Simulation summary

Crystal & Symmetry & Theory & Result \\
\hline
2H-SiC & P63mc & PBEsol & energy relative to the P3m1 phase 2.12 meV/atom \\
tetragonal Ti$_2$HfPb$_3$O$_9$ & P4/mmm & r²SCAN & CBM effective mass 0.76 m₀ \\